Calculated properties

The (110) surface of IrRhZnAl in F-43m (8.4 Å film) was studied in DFT (PBEsol), where its surface formation energy equals 2.3 J/m^2.